Simulation summary

monoclinic Cu2HgSnTe3S [No. 8] was studied in r²SCAN+rVV10, where its elongation of the equilibrium shape equals 1.02, its flatness of the equilibrium shape equals 1.073, its share of the equilibrium shape on its main form of face equals 15 %, its mean surface energy of the equilibrium shape equals 0.46 J/m², its formation energy of a 5 nm particle equals -0.104 eV per atom and its sphericity of the equilibrium shape equals 0.96.

tetragonal Cs2V5O13 [No. 107] was studied in r²SCAN+U+rVV10, where its volume equals 17 Å³ per atom.

Within HSEsol, triclinic Ag8BiGa7Te8S8 [No. 1] is found to have a formation energy of -0.4 eV per atom.

Within the RPA on formation and cohesion (on r²SCAN's orbitals), orthorhombic YInSe3 [No. 36] is found to have a formation energy by the RPA of -1.40 eV per atom and a cohesive energy by the RPA of 4.17 eV per atom.